Computed values

At the HSE06 hybrid DFT level, neodymium oxysulfide (space group P-3m1, trigonal) shows an electronic dielectric constant of 4.65, a refractive index of 2.16, a birefringence magnitude of 0.001, a below-gap reflectance of 0.134 and an electronic part of the polarisability (α<sub>el</sub>) of 12.2 Å³ per formula unit.

At the HSE06 hybrid DFT level, BaCo(CO<sub>3</sub>)F<sub>2</sub> (space group P6<sub>3</sub>, hexagonal) shows an electronic dielectric constant of 2.78, a refractive index of 1.67, a birefringence magnitude of 0.116, a below-gap reflectance of 0.063 and an electronic part of the polarisability (α<sub>el</sub>) of 8.97 Å³ per formula unit.